- clean m-HfO2(001), N atom (in C2H6N; bonded to 2 C, and to Hf of the surface) of reacted SiH(NMe2)3 (split into C4H13N2Si (on Hf and O) and C2H6N (on Hf)), coverage 0.95 × 10¹⁴ cm⁻²: HSE06 ΔSCF on r2SCAN+rVV10 geometries (remark: its lab check passed, but had no case like this; the surface is metastable, as it has a lower form; other products may be lower) core-level N 1s binding energy (from the vacuum level of the adsorbate-free surface, calibrated to one measured line) 403.00 eV